First-principles data

| Formula | Space group | Theory | Remark | Debye temperature ΘD from the average sound velocity [K] | experimental value |
|---|---|---|---|---|---|
| Hf2SnSiO8 | I-4m2 | PBE | - | 425.7 | - |
| orthorhombic GeSi₁₁ | Pmm2 | MACE-MPA-0 (machine-learned potential) | - | 523.6 | - |
| rhombohedral SnMn₃As | R3̄m | MACE-MPA-0 (machine-learned potential) | not the ground state; doubtful: it relaxed to a cell whose proportions differ from the given one's by over 8% | 295.2 | - |
| monoclinic ordered In₀.₅Al₀.₂₅Ga₀.₂₅Sb₀.₇₅As₀.₂₅ | Cm | PET-OMat-S (machine-learned potential) | - | 226.8 | - |
| rhombohedral AlInCdO₄ | R3m | PBEsol | - | 365.4 | - |
| tetragonal ordered Hf₀.₅Zr₀.₅N | P4/mmm | PBEsol | - | 576.0 | - |
| Te | Pmma | PBE | - | 122.5 | Te (trigonal, P3121): Debye temperature = 153 K |
| orthorhombic In₃PAs₂ | Imm2 | MACE-MPA-0 (machine-learned potential) | - | 235.3 | - |
| hexagonal WO₃ | P6/mmm | r2SCAN | - | 582.6 | WO3 (phase not stated): Debye temperature = 380 K (1 to 55 K, calorimetric, heat capacity) |
| tetragonal BSbO₄ | I4₁/amd | PBEsol | - | 737.2 | - |
| D022 Al₃Ta | - | LDA | - | 534.2 | - |
| inverse spinel MgGa2O4 | Imma | PBE | - | 631.1 | - |